[r2SCAN with HSE06 band edges] cubic Sc₂O₃ [Ia3̄], Hᵢ center (remark: a lower state may be missing): upper limit of the stable charge-state range = 1 e, lowest stable charge state q = -1 e
[DD-RSH-CAM] ZnSe, Taᵢ center (remark: a lower state may be missing; a further charge may be stable; this method missed its lab check): upper limit of the stable charge-state range = 3 e, lowest stable charge state q = 0.00 e
[HSE] cubic Y2O3 [Ia-3], Ir on Y's site, on the 8a site with 6 O neighbours at a mean 2.28 Å: upper limit of the stable charge-state range = 3 e, lowest stable charge state q = -2 e
[r2SCAN with HSE06 band edges] alpha-AlF3 [R-3c], interstitial Li (remark: a lower state may be missing; a further charge may be stable): upper limit of the stable charge-state range = 1 e, lowest stable charge state q = 0.00 e
[HSE] 2H-MoSe₂ [P6₃/mmc], Ti(Mo) center (remark: a lower state may be missing; this method missed its lab check): upper limit of the stable charge-state range = 0.00 e
[HSE] B-Nb2O5 [C2/c], interstitial Cl (remark: a lower state may be missing; a further charge may be stable; this method missed its lab check): upper limit of the stable charge-state range = 5 e, lowest stable charge state q = -1 e
[HSE] hexagonal La₂O₃, vanadium at the La position (remark: this method missed its lab check): upper limit of the stable charge-state range = 2 e
[DD-RSH-CAM] BN [F4̄3m], Cᵢ center (remark: a lower state may be missing; this method missed its lab check): upper limit of the stable charge-state range = 2 e, lowest stable charge state q = -2 e
[dielectric-dependent range-separated hybrid r2SCAN] single-atom H adsorbate on free-standing puckered GeSe monolayer: largest stable q (signed) = 1 e, minimum stable defect charge q_min = -1 e
[HSE] alpha-Si3N4 [P31c], interstitial Al (remark: a lower state may be missing; this method missed its lab check): upper limit of the stable charge-state range = 3 e, lowest stable charge state q = -3 e
[HSE] Pt-site Co in free-standing 1T-PtSe₂ single layer: largest stable q (signed) = 0.00 e, minimum stable defect charge q_min = -1 e
[DD-RSH-CAM] alpha-Al2O3 [R-3c], Ca on Al's site (remark: a lower state may be missing; the carriers may be the host's own; a charge may not be stable; a further charge may be stable; this method missed its lab check): upper limit of the stable charge-state range = 1 e
[HSE] alpha-quartz SiO2 [P3221], Ir on Si's site (remark: a charge may not be stable; a further charge may be stable; the carriers may be the host's own): upper limit of the stable charge-state range = 2 e
[r2SCAN with HSE06 band edges] zinc-blende GaP [F-43m], Ti on Ga's site (remark: this method missed its lab check): upper limit of the stable charge-state range = 1 e, lowest stable charge state q = -1 e
[HSE] α-GeTe, Znᵢ center (remark: a lower state may be missing; a further charge may be stable; this method missed its lab check): upper limit of the stable charge-state range = 2 e, lowest stable charge state q = 0.00 e
[r2SCAN with HSE06 band edges] tetragonal BaTiO₃ [P4mm], Y(Ba) center (remark: the perfect host is probably unstable at 0 K; a further charge may be stable; this method missed its lab check): upper limit of the stable charge-state range = 1 e, lowest stable charge state q = 0.00 e